Computed values

DD-RSH-CAM predicts that a substitutional Cu impurity at the Ge site in GeSi3 (space group P-4m2) (ordered alloy) (remark: a charge may not be stable; a further charge may be stable; this method missed its lab check) has a lowest stable charge state q of -2 e.
hybrid DFT (HSE06) gives an interstitial Cu atom in monoclinic As2Se3 (space group P21/c) (remark: a lower state may be missing; less sure for a partly filled d or f shell; this method missed its lab check) a trap level Et − Ev (+/−) of 1.73 eV and a trap depth Ec − Et (+/−) of 0.32 eV.
B2GP-PLYP-D3(BJ)//ωB97X-D3(BJ) gives gaseous P(SH)2 (name: bis(sulfanyl)phosphorus) (remark: not checked against measurements) a VIE of 7.48 eV, an adiabatic ionisation energy of 7.34 eV, an electron affinity at the fixed neutral geometry of 0.78 eV, an adiabatic EA of 1.63 eV and a VDE of the anion of 2.01 eV.
DFT (r2SCAN) gives substitutional P solute on the Cu site at a coherent (111) twin boundary in Cu (space group Fm-3m) (remark: not checked against measurements) an E_seg at the site nearest the fault plane, negative for binding of -0.083 eV.
RPBE + dilute-defect thermodynamics gives RhSi (space group Pnma) (0.2 at.% excess Si) (remark: the same calculation in r2SCAN missed its lab check on diffusion in compounds) a Q_eff (Si vacancy, ∥ c, 300 °C), formation plus migration of 4.87 eV and an effective activation energy of Si interstitial diffusion along the c axis at 300 °C (formation + migration) of 1.81 eV.
CCSD(T)//ωB97X-D3(BJ) predicts that the formation of the LaFCl⁺/Cl⁻ ion pair in electron collisions with free LaFCl2 molecules (remark: not checked against measurements) has a reaction threshold energy from thermochemistry at 0 K of 7.55 eV.
DD-RSH-CAM gives interstitial Na in diamond cubic Si (space group Fd-3m) (remark: a lower state may be missing; this method missed its lab check) a highest stable defect charge state of 1 e and a lowest stable charge state q of 0.00 e.
hybrid DFT (HSE06) gives a substitutional Sc impurity at the Ga site in alpha-Ga2O3 (space group R-3c) (using elemental reference phases for the atomic chemical potentials) (remark: a hybrid suits this metal reservoir poorly; not checked against measurements) an E_form (EF at midgap) of -4.12 eV, a defect charge state q (EF at midgap) of 0.00 e and a formation energy in the 0 charge state with the Fermi level at the valence band maximum of -4.12 eV.